{"formula": "L11 NiCu(101̄0)", "case": "3.5 Å film", "xc": "PBEsol", "remark": "doubtful: it includes the strain energy of another functional's geometry", "surface energy [J/m²]": 2.74}
{"formula": "Mn2GaAl", "sg": "Pmmm", "case": "(110) surface, 13.0 Å film", "xc": "PET-OMat-S (machine-learned potential)", "surface energy [J/m²]": 1.41}
{"formula": "Ru₃Co(001)", "sg": "C2/m", "case": "13.7 Å film", "xc": "MACE-MPA-0 (machine-learned potential)", "surface energy [J/m²]": 2.61}
{"formula": "zinc-blende boron phosphide(110)", "sg": "F4̄3m", "case": "14.4 Å film", "xc": "PBEsol", "surface energy [J/m²]": 2.19}